Computed values

transition-state theory on rev-vdW-DF2//r²SCAN+rVV10 gives the reaction O-SiMe2Cl* + H2O → O-SiMe2(OH)* + HCl (co-reactant's ligand exchange; following O-H* + SiMe2Cl2 → O-SiMe2Cl* + HCl; the grafted Si is bonded to one O of the surface) on non-crystalline SiO2 bearing 4.1 surface OH groups per nm² (1.45 nm² cell) (remark: r2SCAN+rVV10 missed its lab check on barriers; one patch of a glass that a learned potential made) a log10 of the rate constant (s⁻¹) for reaction from the adsorbed state at 300 °C of 1.4 and a log10 of the rate constant (s⁻¹) for reaction from the adsorbed state at 400 °C of 2.6.
transition-state theory on rev-vdW-DF2//r²SCAN+rVV10 gives the etch step (*N)2(*NH)Si(CF3) + HCl(g) → (*N)2(*NH)SiCl + CHF3(g) (HCl replacing CF3) on β-Si3N4(0001) with 6.0 NH2 and 6.0 NH per nm² (1.50 nm² cell) (remark: r2SCAN+rVV10 missed its lab check on barriers; a higher saddle may lie on the way; a proton is already shared or passed in the adsorbed state) a log10 of the rate constant in s⁻¹ for reaction from the adsorbed state at 25 °C of -31.4, a log10 of the rate constant in s⁻¹ for reaction from the adsorbed state at 250 °C of -11.9 and a log10 of the rate constant in s⁻¹ for reaction from the adsorbed state at 600 °C of -1.5.